First-principles data

We ran DD-RSH-CAM on Mn at an interstitial site in monoclinic GaAl7N8 [No. 8] (an ordered alloy) and found that its r_min(Mn–N), charge state q = +4 is 1.95 Å, its r_min(Mn–N), charge state q = +3 is 1.94 Å, its r_min(Mn–N), charge state q = +2 is 2.03 Å, its r_min(Mn–N), charge state q = +1 is 2.07 Å, its r_min(Mn–N), charge state q = 0 is 1.91 Å and its r_min(Mn–N), charge state q = -1 is 1.90 Å.